First-principles data

formula & space group & system & theory & remark & result \\
\hline
amorphous In-Ga oxide (In:Ga = 2:1) & - & H atom (neighbours Ga at 1.73 Å (which has 3 O), In at 2.06 Å (5 O), In at 2.34 Å (5 O); nearest O at 2.60 and 2.76 Å) at an O vacancy holding one H (charge +1; as H on metal; the missing O was bonded to 2 In and 1 Ga; nearest metals Ga at 1.9 Å, In at 2.1 Å, In at 2.2 Å, In at 3.4 Å and In at 3.6 Å) & LAK on r²SCAN geometries & such values missed their lab check, which had only other elements; a learned potential made the glass & ²H C_Q 0.049 MHz; electric field gradient asymmetry parameter 0.54 \\
gaseous LaCl2(OtBu)⁺ & - & doublet, cation of: (tert-butoxo)dichlorolanthanum & ωB97X-D3(BJ) & - & ZPE 3.424 eV \\
hafnon (HfSiO$_{4}$) & - & complex of a substitutional yttrium impurity at the hafnium site and a substitutional yttrium impurity at the hafnium site, charge 0, spin 1, about C2h symmetry, nucleus: O with 1 Si at 1.60 Å and 2 Hf at 2.13 to 2.29 Å, 2.67 Å from the atom with the most spin, mean of 4 alike & hybrid DFT (HSE06) & - & a$_{iso}$(¹⁷O) -1.32 MHz; uniaxial hyperfine constant b of the oxygen-17 nucleus (A∥ = a + 2b) -4.19 MHz; ∫(ρ↑ − ρ↓) dV over the atom's Voronoi cell 0.045 electrons; s-projected spin magnetization within the atom's PAW sphere 0.001 electrons; PAW-sphere p spin population of the atom 0.041 electrons \\
oxygen adatom on Si-terminated Mo$_{3}$Si(110) bearing 14.8 preadsorbed Si atoms per square nanometre & - & periodic surface cell of 1.35 square nanometres & rev-vdW-DF2 & the surface itself rearranges; the layer has a lower arrangement that the search missed & q$_{Bader}$(ads) -1.62 e; ΔΦ$_{ads}$ 0.02 eV; highest harmonic vibrational frequency of the adsorbate 664 cm⁻¹ \\
cubic Y$_{2}$O$_{3}$ & Ia-3 & complex of hydrogen at an interstitial site and hydrogen at an interstitial site, charge +1, spin 1/2, about C1 symmetry, nucleus: O with 4 Y at 2.26 to 2.32 Å and 1 H at 2.43 Å, 2.43 Å from the atom with the most spin & hybrid DFT (HSE06) & this charge is never the stable one & a$_{iso}$(¹⁷O) -17.8 MHz; uniaxial hyperfine constant b of the oxygen-17 nucleus (A∥ = a + 2b) -11.7 MHz; ¹⁷O quadrupole coupling constant -1.27 MHz; asymmetry parameter η 0.40; ∫(ρ↑ − ρ↓) dV over the atom's Voronoi cell 0.067 electrons; s-projected spin magnetization within the atom's PAW sphere 0.003 electrons \\
bare Ir(111) & - & ordered monolayer of the alkyne C10H18 (R-C≡CH → RCC* + ½ H2, R = octyl), 5.24 molecules per nm², 1 per cell & optB88-vdW on rev-vdW-DF2 geometries & not checked against measurements; a thicker slab probably binds a little more strongly & energy change per molecule on reaction of the gas with the uncoated surface (negative if energy is released) -2.11 eV \\
Al(hfac)Cl adsorbed on Al/Cu-terminated η2-CuAl(001) (axes b < c < a) & - & hfac: hexafluoroacetylacetonate & rev-vdW-DF2 & this method missed its lab check & formation energy, reference states Al(s), HCl(g), H$_{2}$O(g), CH$_{4}$(g), HF(g) and H$_{2}$(g) 4.16 eV \\
4H-SiC & - & complex of a substitutional aluminum impurity at the silicon site and a substitutional fluorine impurity at the carbon site, 4H polytype, charge +1, spin 1/2, on the hexagonal site of Si and the quasi-cubic site of C, about Cs symmetry, nucleus: Si with 3 C at 1.83 to 1.85 Å, with the most spin, mean of 2 alike & r²SCAN on HSE06 geometries & this charge is never the stable one & ∫(ρ↑ − ρ↓) dV over the atom's Voronoi cell 0.248 electrons \\